Q: What does PET-OMat-S (machine-learned potential) give for Ge_Si in SrZnSi [P6_3/mmc, no. 194] (1 in 8)?
A: The ΔE_sub is -0.29 eV.

Task: estimate the HSE result for Sb_Te (site 2 of 7) in W4STe7 [Cm, no. 8] (1 in 14) (remark: doubtful: it includes the strain energy of another functional's geometry).
Answer: ΔE_sub 1.33 eV